DFT results

r²SCAN predicts that Au-197 Moessbauer spectrometry of La<sub>8</sub>Ag<sub>2</sub>Au intermetallic [C2/m] has an electric quadrupole splitting at the gold nucleus of -0.48 mm/s, an electric field gradient V<sub>zz</sub> at Au of -4.10 ×10²¹ V/m² and an electric field gradient asymmetry η at the gold nucleus of 0.84. r2SCAN with spin–orbit coupling predicts that silver manganese telluride (AgMnTe<sub>3</sub>) [R-3] has a magnetic anisotropy constant K of -0.13 MJ/m³ and a magnetocrystalline anisotropy energy of -0.11 meV per magnetic atom.